With PET-OMAD-S (machine-learned potential), we obtain for the anti-rutile Ti2N (001) surface (7.5 Å film) a surface energy of 2.72 J/m2.